Calculated properties

Q: What does r²SCAN give for I migration by the interstitial mechanism in W (space group Pm-3n) (at the highest saddle for diffusion in three dimensions, I next to 10 W, host W displaced off the lattice sites)?
A: The QTAIM atomic charge q(I) is -0.64 e and the I Bader volume is 18.1 Å^3.